binary-encounter-Bethe (BEB) theory on Hartree-Fock orbitals with an ωB97M-V threshold run on gaseous GeF3(OH), name: trifluoro(hydroxy)germane (remark: this method missed its lab check) finished: maximum total EI cross section = 6.62 Å²
binary-encounter-Bethe (BEB) theory on Hartree-Fock orbitals with an ωB97M-V threshold run on gaseous InCl(OH), name: chloro(hydroxo)indium (remark: this method missed its lab check) finished: maximum total EI cross section = 8.74 Å²
binary-encounter-Bethe (BEB) theory on G0W0 levels//ωB97X-D3(BJ) run on gaseous IrCl(PF3), name: chloro(trifluorophosphine)iridium (remark: not checked against measurements) finished: maximum total EI cross section = 15.6 Å², peak position of the electron-impact ionization cross section = 84 eV
binary-encounter-Bethe (BEB) theory on Hartree-Fock orbitals with an ωB97M-V threshold run on gaseous GeMe2(tBu), name: (tert-butyl)dimethylgermanium (remark: this method missed its lab check) finished: maximum total EI cross section = 20.3 Å²